DFT results

PBEsol on HSE06 geometries gives the Hf-Si pair (Hf_Al–Si_Al) in theta-Al2O3 (charge +1, spin 1/2, on the Al site with 4 O at a mean 1.77 Å and the Al site with 6 O at a mean 1.93 Å, about Cs symmetry, nucleus: Si with 4 O at 1.63 to 1.66 Å, part of the defect, 3.23 Å from the atom with the most spin) (remark: this charge is never the stable one; the isotropic part lacks core polarization) a Si-29 contact hyperfine constant of -14.8 MHz and an anisotropic part b of the silicon-29 hyperfine interaction (where A∥ = a + 2b) of -0.30 MHz. DD-r2SCAN predicts that the B self-interstitial (B_i) in BN in F-43m (μ_tot(q = +2) = 1 μB, μ_tot(q = +1) = 0 μB) (remark: one charge is never the lowest (negative U); such values missed their lab check) has a vertical emission energy for recombination of a conduction band electron with the defect in charge state +2 of 2.19 eV, a vertical optical transition energy for electron ionization at q = +1 of 6.33 eV, a vertical emission energy for radiative capture of a hole by the defect in charge state +1 of 0.35 eV and an optical ionization energy (vertical) for hole detrapping from charge +2 of 4.49 eV.